First-principles data

## SiC (space group Pnma)
r2SCAN meta-GGA results
energy separation to the next conduction band at the CBM: 0.18 eV
smallest separation ΔE_min to the next band for near-edge hole states: 0.00 eV
mh* along the lightest direction: 0.65 m_0
hole effective mass in the heaviest direction: 2.72 m_0
abs(Ev↑ − Ev↓): 0.00 eV
energy separation between the highest and second-highest valence bands at the VBM k-point: 0.02 eV
experiment: SiC (4H, P63mc): hole mass 1 m_e (300 K)

## LiYSnWO6 (space group P2_1)
r2SCAN meta-GGA results
density: 6.31 g/cm³
ΔE vs. competing phases: 104 meV atom⁻¹
cohesion energy: 5.92 eV/atom

## Zn2SbN3 (space group Imm2)
r2SCAN+rVV10 results
density: 6.38 g/cm³
ΔE vs. competing phases: 44 meV atom⁻¹
cohesion energy: 3.44 eV/atom

## (1 0 3) Ti2TcFe surface (space group P4/mmm)
r2SCAN meta-GGA results
vacuum work function: 4.2 eV

## Ag2HgSnSe3S (space group Cm)
r2SCAN+rVV10 results
incompressibility: 41 GPa

## Y8AgSc7O16(O2)8 (space group Cm)
r2SCAN meta-GGA results
density: 4.80 g/cm³
ΔE vs. competing phases: 104 meV atom⁻¹
cohesion energy: 6.14 eV/atom

## Cu16ZnGa15Se16S15I (space group P1)
r2SCANh results
density: 5.08 g/cm³
ΔE vs. competing phases: 19 meV atom⁻¹

## Zn3BeTe4 (space group P2_1/m)
r2SCAN+rVV10 results
ΔHf: -0.4 eV/atom

## La3Ru4Ge4 (space group I4/mmm)
r2SCAN meta-GGA results
modulus of elasticity in shear: 44 GPa
modulus of elasticity in tension: 114 GPa

## BiInF6 (space group R-3)
r2SCAN+rVV10 results
net magnetization: 0.0 Bohr magnetons per atom

## CsLiAl4Sb2Te4 (space group C2)
optB86b-vdW results
density: 4.29 g/cm³
ΔE vs. competing phases: 41 meV atom⁻¹

## RaH2 (space group Fm-3m)
r2SCAN meta-GGA results
net magnetization: 0.0 Bohr magnetons per atom

## Ag11Hg6InGe6S24 (space group P1)
r2SCANh results
calculated band-gap energy (incl. SOC): 1.40 eV
density: 5.50 g/cm³
ΔE vs. competing phases: 30 meV atom⁻¹

## KLi9Ba17Sc9Si18 (space group Pmm2)
r2SCAN+rVV10 results
calculated bandgap: 0.0 eV

## ScHf3Ti5 (space group P-62m)
r2SCAN meta-GGA results
V/N: 20 Å³ per atom

## MgPdTe (space group F-43m)
r2SCAN meta-GGA results
net magnetization: 0.0 Bohr magnetons per atom

## MoGa2 (space group Cmcm)
r2SCAN+rVV10 results
net magnetization: 0.0 Bohr magnetons per atom

## Y6AgBi2 (space group P-62m), neutral Bi vacancy
r2SCAN meta-GGA results
change in net magnetic moment per vacancy: -1.87 μ_B

## Mg4CrN4Se (space group I-4)
r2SCAN+rVV10 results
density: 3.44 g/cm³
ΔE vs. competing phases: 117 meV atom⁻¹
cohesion energy: 4.20 eV/atom

## Co2MnN3 (space group Cc)
r2SCAN meta-GGA results
modulus of elasticity in shear: 54 GPa
modulus of elasticity in tension: 145 GPa

## Ag2GeTe2S (space group Cmc2_1)
HSE06+D3 results
net magnetization: 0.0 Bohr magnetons per atom

## chalcopyrite AgAlS2 (space group I-42d)
r2SCAN meta-GGA results
incompressibility: 70 GPa

## Li2MgSiTe4 (space group Pmn21)
HSE06 hybrid DFT results
ΔHf: -0.7 eV/atom

## (0 0 1) Mg4Ta6Mo6InGeC9 surface (space group Cm)
the study of adsorption in HSE06 (starting from r2SCAN's structures) results
adsorption energy E_ads of C at the HSE06 level: 3.37 eV